DFT results

1. ZrSnS4 (P2/m), at 1 GPa: PBE+D3(BJ) (remark: without LO-TO splitting) highest phonon wavenumber at q = 0 (without LO–TO splitting) 332 cm⁻¹
2. Fe6Co5Ni (Pmmm, #47): EAM (force field) (remark: without LO-TO splitting) highest phonon wavenumber at q = 0 (without LO–TO splitting) 310 cm⁻¹
3. PdAuPb8 (C222, #21): PET-OMAD-S (machine-learned potential) (remark: without LO-TO splitting) highest phonon wavenumber at q = 0 (without LO–TO splitting) 127 cm⁻¹
4. Mg3Cd3Zn2O8 (Pmm2): MACE-MPA-0 (machine-learned potential) (remark: without LO-TO splitting) highest phonon wavenumber at q = 0 (without LO–TO splitting) 530 cm⁻¹